{"formula": "HZO", "sg": "Pc", "case": "Y–Y complex (Y(Zr)–Y(Zr)), polar orthorhombic phase, Hf and Zr in alternate (001) planes, charge -1, spin 1/2, about C1 symmetry, nucleus: Zr with 7 O at 1.98 to 2.27 Å, 3.09 Å from the atom with the most spin", "xc": "HSE", "remark": "this charge is never the stable one; the isotropic part is numerically unsure by about 3 MHz; the isotropic part lacks core polarization", "smallest-magnitude principal value of the ⁹¹Zr hyperfine tensor [MHz]": 2.30, "intermediate-magnitude principal value of the ⁹¹Zr hyperfine tensor [MHz]": 2.91, "A(⁹¹Zr) principal value (largest in magnitude) [MHz]": 3.09}